| compound | space group | theory | result |
|---|---|---|---|
| orthorhombic indium oxychloride | Pmmn | rev-vdW-DF2 | computed minimum vertical gap of the isolated monolayer minus its band gap 0.22 eV; isolated-layer ionization energy IE (work function if metallic) 7.88 eV; vacuum level difference across the freestanding monolayer 0.00 eV; computed band gap increase from bulk to freestanding monolayer 0.31 eV; areal magnetization of an isolated monolayer 0 μB per nm² |
| rhombohedral Be₄C₃Hf | R3̄m | r2SCAN+rVV10 | E_f -0.46 eV/atom |
| trigonal thallium(I) hydroxide | P3̄m1 | evGW0 from r2SCAN | evGW0 direct band gap 3.67 eV |
| CsNa2BP2 | Cm | r2SCAN+rVV10 | computed band gap 2.33 eV |